DFT results

DFT-r2SCAN predicts that Sc(Ti) in rhombohedral TiTaCo3Cu in R3m (site fraction 1/4) has a lattice constant a of 4.778 Å, a lattice constant c of 11.38 Å, a mean distance from the doped site to its 16 nearest neighbours of 2.843 Å and a change in volume per atom of 1.177 %.